clean (110) facet of W, reaction Ti(NMe2)4 → C8H23N4Ti* + H* (by C-H scission; Ti(NMe2)4 = tetrakis(dimethylamido)titanium), 1.13 nm² of surface per supercell by rev-vdW-DF2//r²SCAN+rVV10 (remark: not checked against measurements) => ΔEr for forming the adsorbed products from the non-interacting reactants -4.13 eV
elementary step cyclo[C(CH2CH3)(O)CCCHCH]* → cyclo[C(CH2CH3)(O)CCCCH]* + H* on the Ru(10-15) surface by rev-vdW-DF2 (remark: not checked against measurements) => reaction energy with each species adsorbed separately 0.04 eV
the reaction Al(iPr-amd)I2* → Al(iPr-amd)I* + I* on Al-terminated θ-CuAl2(001), iPr-amd: N,N'-diisopropylacetamidinate by optB88-vdW//rev-vdW-DF2 (remark: this method puts whole depositions too far uphill) => reaction energy with each species adsorbed separately -0.43 eV
the reaction SiI3CH3* → CH3* + SiI3* on Si-terminated PtSi(011) (axes b < a < c) by rev-vdW-DF2 (remark: not checked against measurements; a pose with a barely broken bond is lower) => reaction energy with each species adsorbed separately -1.42 eV
Si2N2O in the amorphous state, reaction Si-O + H2O → Si-OH + H-O of one molecule with one Si-O bond, site selected as typical, Si–O distance 1.64 Å, first shell of 1 O and 3 N for the attacked Si and 2 Si for the leaving O, Si–O–Si = 114° by r²SCAN on r²SCAN+rVV10 geometries (remark: the same calculation in r2SCAN+rVV10 missed its lab check on reaction energies; a learned potential made the glass; other bonds change too; the attacked bond doesn't fully break) => energy of the product minus that of the free molecule plus the empty glass 1.49 eV
decomposition of adsorbed CH3C(C)NCCHN to adsorbed CH3C(C)NC and adsorbed HCN on Al/Co-terminated CoAl(110) by RPBE//rev-vdW-DF2 (remark: not checked against measurements; the program warned about an electronic state) => reaction energy with each species adsorbed separately -0.53 eV
amorphous TiO2 surface with an OH density of 4.1 nm⁻², reaction Ru(tmm)(CO)3 → Ru(tmm)(CO)2* + CO (Ru(tmm)(CO)3 = tricarbonyl(trimethylenemethane)ruthenium) at a full inhibitor layer of acetic acid (bound by AcOH + OH* → C2H3O2* + H2O; 4.1 per nm²), 1.46 nm² of surface per supercell by optB88-vdW//r²SCAN+rVV10 (remark: not checked against measurements; one patch of a glass that a learned potential made) => ΔEr for forming the adsorbed products from the non-interacting reactants 0.49 eV, ΔEr for non-interacting reactants going to non-interacting products 0.69 eV
elementary step CH3OH* + Cl* ⟶ CH3O* + HCl* on Cl-precovered Ir(111) at 7.8 Cl per nm², slab area 1.03 × 10⁻¹⁴ cm² per cell by rev-vdW-DF2 (remark: not checked against measurements; the layer rearranges into a higher form than its reference, and a lower one may exist; the search may have missed a lower arrangement of the layer) => reaction energy with each species adsorbed separately 1.01 eV
AlN(0001) with 3/4 ML NH2 and 1/4 ML NH3 on the top-layer Al atoms, reaction NH2* + Hacac → acac* + NH3 (Hacac = acetylacetone (enol)), 1.00 nm² of surface per supercell by optB88-vdW//r²SCAN+rVV10 (remark: not checked against measurements; the polar slab has an unscreened field) => ΔEr for non-interacting reactants going to non-interacting products 0.58 eV
clean (111) facet of Cu, reaction [C4H10N]* + Ru(EtCp)2 → EtCp* + [C4H10N]Ru(EtCp) (Ru(EtCp)2 = bis(ethylcyclopentadienyl)ruthenium) at a full inhibitor layer of butylamine (bound by BuNH2 → C4H10N* + ½ H2; 6.1 per nm²), less one molecule per cell,, 1.48 nm² of surface per supercell by optB88-vdW//r²SCAN+rVV10 (remark: not checked against measurements; the reference layer relaxed to a lower form) => ΔEr for non-interacting reactants going to non-interacting products 2.73 eV
reaction Al(CH3CH(CH2)CH3)(iPr-amd)* → Al(CH3CH(CH2)CH3)* + iPr-amd* on Al/Ni-terminated NiAl(110), iPr-amd: N,N'-diisopropylacetamidinate by rev-vdW-DF2 (remark: this method puts whole depositions too far uphill) => reaction energy with each species adsorbed separately 0.46 eV
Rh(111) with 1.0×10¹⁴ cm⁻² F adsorbed on the terrace, etch step *Rh + *F → RhF(g) (the Rh is an adatom, and takes F from the terrace), periodic surface cell, 0.99 nm² in area by rev-vdW-DF2//r²SCAN+rVV10 (remark: not checked against measurements; its electronic state is in doubt; r2SCAN+rVV10's magnetism here may be an artefact; the open-shell product is less sure) => reaction energy with the separated products as the final state 3.82 eV, product desorption energy 3.97 eV, E_des (from the most stable adsorbed form found) 4.46 eV